{"compound": "SrNa₂S₂", "space_group": "P3̄m1", "method": "MS0", "remark": "doubtful", "harmonic mean of the directional hole effective masses [m_e]": 1.004}
{"compound": "Ti7CoCu8", "space_group": "Pmm2", "system": "-1.5% uniaxial strain along [001]", "method": "r2SCAN meta-GGA", "V/N [Å^3/atom]": 13.7}
{"compound": "Zr₆CO₂", "space_group": "P3̄1m", "system": "on the lattice of Ti6CO2", "method": "r²SCAN+rVV10", "N(E) within ~0.2 eV of EF [states/eV per atom]": 0.760}
{"compound": "La6Co2Pt", "space_group": "P-31m", "system": "on the lattice of La6Co2Ni", "method": "SevenNet-0 (machine-learned potential)", "remark": "doubtful: it relaxed to a cell whose proportions differ from the given one's by over 8%", "stiffness matrix element C11 [GPa]": 33.56, "stiffness matrix element C12 [GPa]": 38.56, "stiffness matrix element C13 [GPa]": 32.79, "stiffness matrix element C33 [GPa]": 49.40, "stiffness matrix element C44 [GPa]": 4.88}
{"compound": "chalcopyrite CuBSe₂", "system": "at 6 GPa", "method": "r2SCAN meta-GGA", "average electron effective mass [m_e]": 0.41}
{"compound": "Nb₂Co₅NiAl₄", "space_group": "I4/mmm", "method": "OFR2", "V/N [Å^3/atom]": 12.1}
{"compound": "SrCuSF", "space_group": "P4/nmm", "method": "r2SCAN meta-GGA", "strong-absorption onset (α = 10 μm⁻¹) [eV]": 3.234, "R at 589 nm [%]": 18.58, "real part of the complex refractive index at 589 nm": 2.515, "extinction coefficient k at 589 nm": 0.032, "real part of the complex refractive index at 193 nm": 2.018, "extinction coefficient k at 193 nm": 0.717}
{"compound": "BeCdSiO₄", "space_group": "I4̄", "system": "on the lattice of BeCdGeO4", "method": "DFT (PBEsol)", "remark": "doubtful", "harmonic mean of the directional hole effective masses [m_e]": 1.984}
{"compound": "Fe₄IrPdSi₂", "space_group": "P4̄m2", "method": "DFT (PBEsol)", "formation enthalpy [eV atom⁻¹]": -0.31}
{"compound": "InGaAl₅P₇", "space_group": "R3m", "method": "r2SCAN meta-GGA", "harmonic mean of the directional hole effective masses [m_e]": 0.406}
{"compound": "MnRhCoAl", "space_group": "F4̄3m", "method": "HSE06 hybrid DFT", "formation enthalpy [eV atom⁻¹]": -0.67}
{"compound": "Co₂NiCu₅", "space_group": "C2/m", "method": "EAM (force field)", "V/N [Å^3/atom]": 12.0}
{"compound": "NiAgPd₂In₂", "space_group": "P3m1", "system": "+1% biaxial strain in the (11-20) plane", "method": "TM", "N(E) within ~0.2 eV of EF [states/eV per atom]": 0.457}
{"compound": "Ti₅Zn₃", "space_group": "Cmmm", "method": "DFT-LDA", "N(E) within ~0.2 eV of EF [states/eV per atom]": 1.059}
{"compound": "Si₃NbC₂N₂", "space_group": "R3m", "method": "r2SCAN meta-GGA", "N(E) within ~0.2 eV of EF [states/eV per atom]": 0.207}
{"compound": "BaSr3O3", "space_group": "Ima2", "method": "WC", "remark": "doubtful: it includes the strain energy of another functional's geometry", "total-energy difference E − E(ordered R3m) [meV/atom]": 3.820}